Compound; Space group; Case; Functional; Remark; Result
zincite (zinc(II) oxide); -; Si-for-Zn substitution, in its lowest form at each charge; DFT-HSE06; not checked against measurements; "relaxation volume ΔV_rel of the +2 charge state, Fermi energy at the valence band edge 1.3 Å³; trace of the relaxation volume tensor for q = +2, EF at the CBM 6.5 Å³; change in formation energy per unit tensile biaxial strain in the (001) plane for charge state +2 with the Fermi level at the valence band maximum -39 meV/%; formation energy strain slope, uniaxial tension ∥ [100], q = +2, EF − E_VBM = 0 -11 meV/%"
B20 CoSi; P213; In on Si's site; DFT-r2SCAN; not checked against measurements; "defect relaxation volume 10.1 Å³; slope of the defect formation energy versus biaxial strain in the (001) plane (tensile positive) -192 meV/%; slope of defect formation energy vs. axial tensile strain, uniaxial stress in the [100] direction -69 meV/%"
elemental silicon-I; -; interstitial W, in its lowest form at each charge; DFT-HSE06; -; "Ω_rel at q = 0 2.4 Å³; biaxial strain coefficient of the formation energy, (001) plane, tensile strain positive, charge state q = 0 -18 meV/%; dE_f/dε (uniaxial stress ∥ [110], tensile ε > 0, q = 0) -9 meV/%"
wurtzite gallium(III) nitride; -; interstitial Ta, in its lowest form at each charge; DD-r²SCAN; "the same atoms are lower as another defect; not checked against measurements"; "relaxation volume ΔV_rel of the +3 charge state, Fermi energy at the valence band edge 22.3 Å³; trace of the relaxation volume tensor for q = +3, EF at the CBM 40.4 Å³; change in formation energy per unit tensile biaxial strain in the (001) plane for charge state +3 with the Fermi level at the valence band maximum -557 meV/%; dE_f/dε for uniaxial stress ∥ [100] (ε > 0 in tension, q = +3, EF = E_VBM, min. over orientations) -195 meV/%; max. dE_f/dε over orientations (uniaxial stress ∥ [100], tensile ε > 0, q = +3, EF = E_VBM) -184 meV/%"
Ru; Fm-3m; Mg on Ru's site at the intrinsic stacking fault on (111); r²SCAN (VASP); -; relaxation volume at a bulk-like site far from the fault plane 3.4 Å³
TiSi2 (titanium disilicide); Fddd, #70; interstitial F, another low site, F next to 2 Si and 1 Ti, host Si displaced off the lattice sites, 1.14 Å from the nearest ideal Si site; DFT-r2SCAN; rough, from a coarse k-mesh; defect relaxation volume 12.0 Å³
HfSiO4 (hafnium orthosilicate); I41/amd, #141; F–vacancy complex (F_O–V_O), in the lowest form on its migration path; DD-r²SCAN; "a rival form or path lies close; not checked against measurements"; "relaxation volume ΔV_rel of the +1 charge state, Fermi energy at the valence band edge -2.8 Å³; trace of the relaxation volume tensor for q = +1, EF at the CBM 1.1 Å³"
beta-carborundum; -; B–O complex (B_Si–O_C), in its lowest form at each charge; DD-r²SCAN; not checked against measurements; "relaxation volume ΔV_rel of the +1 charge state, Fermi energy at the valence band edge -6.7 Å³; trace of the relaxation volume tensor for q = +1, EF at the CBM -7.0 Å³; change in formation energy per unit tensile biaxial strain in the (001) plane for charge state +1 with the Fermi level at the valence band maximum 131 meV/%; dE_f/dε for uniaxial stress ∥ [110] (ε > 0 in tension, q = +1, EF = E_VBM, min. over orientations) 8 meV/%; max. dE_f/dε over orientations (uniaxial stress ∥ [110], tensile ε > 0, q = +1, EF = E_VBM) 132 meV/%"
Rh2Si; Pnma, #62; off-center O on the Si site; DFT-r2SCAN; -; "Ω_rel (supercell size: 192 sites) 0.2 Å³; nearest defect atom–Rh distance 2.07 Å; O defect-atom offset from the site center, Δr 0.96 Å; Bader charge of the O defect atom -0.91 e"
InGaZnO4 (indium gallium zinc oxide); P2/m, #10; F–N complex (F_O–N_O), with its cations ordered, in its lowest form at each charge; DD-r²SCAN; not checked against measurements; "Ω_rel at q = 0 2.9 Å³; biaxial strain coefficient of the formation energy, (001) plane, tensile strain positive, charge state q = 0 -53 meV/%; dE_f/dε (uniaxial stress ∥ [100], tensile ε > 0, q = 0) -29 meV/%"
face-centered cubic aluminium; -; Mo-vacancy complex (Mo_Al–V_Al), in the lowest form on its migration path; DFT-PBEsol; this method missed its lab check; defect relaxation volume -10.9 Å³
m-zirconium oxide; -; Cl–O complex (Cl_O–O_i), in its lowest form at each charge; DFT-r2SCAN; not checked against measurements; "relaxation volume ΔV_rel of the -1 charge state, Fermi energy at the valence band edge 9.1 Å³; trace of the relaxation volume tensor for q = -1, EF at the CBM 8.9 Å³; change in formation energy per unit tensile biaxial strain in the (001) plane for charge state -1 with the Fermi level at the valence band maximum -112 meV/%; formation energy strain slope, uniaxial tension ∥ [100], q = -1, EF − E_VBM = 0 -31 meV/%"
AlIr; Pm-3m, #221; S at a vacancy trap on the Ir sublattice, S next to 8 Al and 1 Ir; DFT-r2SCAN; "the real crystal is probably full of vacancies, unlike this ideal one; rough, from a coarse k-mesh"; defect relaxation volume 6.1 Å³
wurtzite aluminium nitride; -; In-for-Al substitution, in its lowest form at each charge; DD-r²SCAN; not checked against measurements; "Ω_rel at q = 0 8.7 Å³; biaxial strain coefficient of the formation energy, (001) plane, tensile strain positive, charge state q = 0 -171 meV/%; dE_f/dε (uniaxial stress ∥ [100], tensile ε > 0, q = 0) -61 meV/%"
Rh (metallic rhodium); Fm-3m, #225; interstitial He, most stable site, He next to 6 Rh; DFT-r2SCAN; rough, from a coarse k-mesh; defect relaxation volume 7.8 Å³
polar orthorhombic hafnium dioxide; Pca21, #29; Al–N complex (Al_Hf–N_O), in its lowest form at each charge; DD-r²SCAN; not checked against measurements; "relaxation volume ΔV_rel of the +3 charge state, Fermi energy at the valence band edge 1.9 Å³; trace of the relaxation volume tensor for q = +3, EF at the CBM 7.4 Å³"
α-quartz SiO2; P3221; interstitial Be, in the lowest form on its migration path; DFT-r2SCAN; not checked against measurements; "relaxation volume ΔV_rel of the +2 charge state, Fermi energy at the valence band edge -2.0 Å³; trace of the relaxation volume tensor for q = +2, EF at the CBM 27.8 Å³"
rock-salt zirconium mononitride; Fm-3m, #225; Ru-for-Zr substitution; DFT-r2SCAN; not checked against measurements; "defect relaxation volume -3.8 Å³; slope of the defect formation energy versus biaxial strain in the (001) plane (tensile positive) 99 meV/%; slope of defect formation energy vs. axial tensile strain, uniaxial stress in the [100] direction 41 meV/%"
zinc-blende aluminium arsenide; -; interstitial O, in the lowest form on its migration path; DFT-PBEsol; "a rival form or path lies close; not checked against measurements"; "relaxation volume ΔV_rel of the -2 charge state, Fermi energy at the valence band edge 1.1 Å³; trace of the relaxation volume tensor for q = -2, EF at the CBM 8.5 Å³"
α-aluminium oxide; -; Si–H complex (Si_Al–H_i), in its lowest form at each charge; DFT-HSE06; "the pair may not be bound; not checked against measurements"; "relaxation volume ΔV_rel of the +2 charge state, Fermi energy at the valence band edge 1.4 Å³; trace of the relaxation volume tensor for q = +2, EF at the CBM 17.8 Å³; change in formation energy per unit tensile biaxial strain in the (001) plane for charge state +2 with the Fermi level at the valence band maximum 148 meV/%; dE_f/dε for uniaxial stress ∥ [100] (ε > 0 in tension, q = +2, EF = E_VBM, min. over orientations) 22 meV/%; max. dE_f/dε over orientations (uniaxial stress ∥ [100], tensile ε > 0, q = +2, EF = E_VBM) 71 meV/%"
zinc-blende SiGe; F-43m; Cd on Si's site, an ordered alloy, in its lowest form at each charge; DD-r²SCAN; "the spin is unsure; not checked against measurements"; "Ω_rel at q = 0 11.5 Å³; biaxial strain coefficient of the formation energy, (001) plane, tensile strain positive, charge state q = 0 -80 meV/%; lowest slope of formation energy vs. tensile strain among defect orientations, uniaxial stress along [110], charge 0 -66 meV/%; strain derivative of the defect formation energy for uniaxial stress along [110] (tensile strain positive), charge state 0, maximum over defect orientations -12 meV/%"
TaSi2 (tantalum disilicide); P6222, #180; Ge-for-Si substitution; DFT-r2SCAN; -; "Ω_rel (supercell size: 243 sites) 2.4 Å³; nearest defect atom–Si distance 2.59 Å; Bader charge of the Ge defect atom -0.53 e"
fcc copper; -; substitutional Ga; DFT-r2SCAN; the same calculation in PBEsol missed its lab check; "defect relaxation volume 2.9 Å³; slope of the defect formation energy versus biaxial strain in the (111) plane (tensile positive) -38 meV/%; slope of defect formation energy vs. axial tensile strain, uniaxial stress in the [100] direction -5 meV/%"
cubic Y2O3; Ia-3; Al on Y's site, in its lowest form at each charge; DFT-r2SCAN; not checked against measurements; "relaxation volume ΔV_rel of the +1 charge state, Fermi energy at the valence band edge -11.7 Å³; trace of the relaxation volume tensor for q = +1, EF at the CBM -7.4 Å³"